Task: estimate the DFT-r2SCAN result for La2CoIr3P4 (P-4m2).
Answer: states at the Fermi level per eV per atom of its element (La 5d) 0.51, states at the Fermi level per eV per atom of its element (La 4f) 0.091, states at the Fermi level per eV per atom of its element (Co 3d) 0.64, states at the Fermi level per eV per atom of its element (Ir 5d) 0.34 and states at the Fermi level per eV per atom of its element (P 3p) 0.23

Q: What does r2SCAN+rVV10 give for C12H8FeMoN2O4 (P21/m)?
A: The field gradient Vzz (Fe) is 13.3 ×10²¹ V/m², the field gradient's asymmetry (Fe) is 0.42, the field gradient Vzz (Mo) is -1.62 ×10²¹ V/m², the field gradient's asymmetry (Mo) is 0.13, the quadrupole coupling size (Mo) is 0.859 MHz and the highest NQR line (Mo) is 0.257 MHz.

Task: estimate the DFT-r2SCAN result for Ni2RhPt (I-4m2).
Answer: interband ε2 (3 eV) 15 and interband ε2 (5 eV) 6.1

Task: estimate the DFT-r2SCAN result for Sr2Ga3Al5 (P-4m2).
Answer: states at the Fermi level 0.24 per eV per atom

Q: What does DFT-r2SCAN give for ZrZn11 (I41/amd)?
A: The nearest neighbours (Zn–Zn) is 2.48 Å and the nearest neighbours (Zr–Zn) is 3.14 Å.

Task: estimate the r2SCAN+rVV10 result for Bi4 Ni1 (P4/nbm).
Answer: formation energy 0.10 eV/atom

Task: estimate the DFT-r2SCAN result for Au7 Pt1 Zn4 (P-1).
Answer: states at Fermi level with spin-orbit coupling 0.30 per eV per atom

Task: estimate the DFT-r2SCAN result for Hf1 K2 O5 Ti1 (Cmc21).
Answer: electrons per atom (filled shells, O 2p) 5.0 and band centre from the valence band top (filled shells, O 2p) -1.73 eV

Task: estimate the r2SCAN+rVV10 result for As4 Ba2 Cu2 U1 (C2/m).
Answer: states at the Fermi level 0.58 per eV per atom

Task: estimate the r2SCAN+rVV10 result for Cl6 Eu1 Na1 Rb2 (Fm-3m).
Answer: magnetic moment 0.60 μB/atom

Q: What does DFT-HSE06 give for CsRbZn2Sb2 (P-3m1)?
A: The computed least direct gap is 1.25 eV, the computed band gap with spin-orbit coupling is 1.02 eV and the computed least direct gap with spin-orbit coupling is 1.03 eV.

Q: What does r2SCAN+U give for Cr4 Cu3 O12 (Im-3)?
A: The volume is 9.6 Å³/atom.